Formula	Symmetry	Case	Theory	Result
BiSbTe3	-	2D sheet, +3.2% in-plane biaxial strain	LDA	electron affinity 5.0 eV
B2BaO6Zr	R-3	under biaxial strain of -3% in the (0001) plane, other dimensions fixed	PET-OMAD-S+D3(BJ) (machine-learned potential)	energy relative to the unstrained cell 24.47 meV/atom; mean in-plane stress, positive in tension -10.97 GPa